We ran r²SCAN on ThBi3O4F5 (space group P21/m, No. 11) and found that its formation enthalpy is -2.66 eV atom⁻¹.

When KLaO2 (space group I41/amd) is calculated with r²SCAN, the formation enthalpy is -2.79 eV atom⁻¹.

We ran r²SCAN on NbV2 intermetallic (space group Fd-3m, No. 227) and found that its formation enthalpy is -0.05 eV atom⁻¹.

We ran r²SCAN+U on NiSb2Si2O10 (space group P21/c, No. 14) and found that its formation enthalpy is -2.14 eV atom⁻¹.

In experiments on K3AlF6 (I41/a), the formation enthalpy is -3326.3 kJ/mol (298 K). We ran HSE06 on the potassium aluminum fluoride K3AlF6 (space group I4/m, No. 87) and found that its formation enthalpy is -3.29 eV atom⁻¹.

We ran PBE on the yttrium nickel boride YNi2B2 (space group C2/c, No. 15) and found that its formation enthalpy is -0.57 eV atom⁻¹.

We ran PBE on the dysprosium copper germanide DyCu2Ge2 (space group I4/mmm, No. 139) and found that its formation enthalpy is -0.50 eV atom⁻¹.

When the tantalum tungsten boride TaWB8 (space group P-6m2, No. 187) is calculated with r²SCAN, the formation enthalpy is -0.24 eV atom⁻¹.

When KScPtSn intermetallic (space group F-43m, No. 216) is calculated with r²SCAN, the formation enthalpy is -0.35 eV atom⁻¹.

When La3Ir2 intermetallic (space group R-3, No. 148) is calculated with r²SCAN, the formation enthalpy is -0.73 eV atom⁻¹.

We ran r²SCAN on MnRuOs3 (space group Pmma) and found that its formation enthalpy is -0.04 eV atom⁻¹.

We ran r²SCAN+rVV10 on Cr3Rb2Te2S2 (space group Fmm2, No. 42) and found that its formation enthalpy is -0.83 eV atom⁻¹.